DFT results

Q: What does optB88-vdW give for Ag2CuSbS4 in I-4?
A: The average volume per atom is 22.9 Å³ per atom.

Task: estimate the MACE-MPA-0 (machine-learned potential) result for NaCu3O2 in P-3m1.
Answer: average volume per atom 16.8 Å³ per atom

Task: estimate the PET-MAD-S 1.6 (machine-learned potential) result for SrTe in P63/mmc.
Answer: average volume per atom 38.0 Å³ per atom

Q: What does r²SCAN give for Ti2Ta3 in R-3m?
A: The average volume per atom is 17.6 Å³ per atom.